Computed values

Hf2NbBi in P4/mmm, on the lattice of Hf2NbSb / hybrid DFT (HSE06) (remark: without LO-TO splitting) / highest-frequency Γ mode without LO–TO splitting 215 1/cm
ScAl4P5 in I-4 / SevenNet-l3i5 (machine-learned potential) (remark: without LO-TO splitting) / highest-frequency Γ mode without LO–TO splitting 398 1/cm
Hf2S in P63/mmc, -1.2% uniaxial strain along [11-20] / DFT (r2SCAN) (remark: without LO-TO splitting) / highest-frequency Γ mode without LO–TO splitting 318 1/cm
K2CsNbO4 in I-4 / DFT (PBEsol) (remark: without LO-TO splitting) / highest-frequency Γ mode without LO–TO splitting 798 1/cm